At the PBEsol level, trigonal Si4Ge3C (P3m1) (remark: doubtful: the cell and its end members may not have kept one structure) shows an E_mix (ref. SiC and SiGe, both P63mc) of 327.0 meV atom⁻¹.